First-principles data

| Compound | Space group | Method | Result |
|---|---|---|---|
| Y4SnCSb | Cmcm | r2SCAN | number of electrons in occupied 4d states per Y atom 2.0; number of electrons in occupied 5s states per Sn atom 1.4; occupied Sn 5s band centre relative to E$_{F}$ -7.70 eV; number of electrons in occupied 5p states per Sn atom 3.3; occupied Sn 5p band centre relative to E$_{F}$ -2.19 eV; number of electrons in occupied 2p states per C atom 3.3 |
| tetragonal CaMgNiGe$_{2}$ | I$\bar{4}$m2 | r2SCAN | number of electrons in occupied 3d states per Ni atom 9.0; occupied Ni 3d band centre relative to E$_{F}$ -1.44 eV; number of electrons in occupied 4s states per Ge atom 1.6; occupied Ge 4s band centre relative to E$_{F}$ -8.73 eV; number of electrons in occupied 4p states per Ge atom 3.7; occupied Ge 4p band centre relative to E$_{F}$ -2.63 eV |